Computed values

Hg2SiTe4 (space group I-42m) by vdW-DF2 => computed band gap 0.72 eV
Cu₂GeTe₃ (space group Imm2) by MS1 => computed band gap 0.00 eV
CsRbK2Pt2Te4 (space group C2), +1% biaxial strain in the (010) plane, other dimensions held by r2SCAN meta-GGA => computed band gap 1.14 eV
ordered Cd₀.₂Mg₀.₈O (space group I4/mmm) by HSE06 hybrid DFT => computed band gap 2.96 eV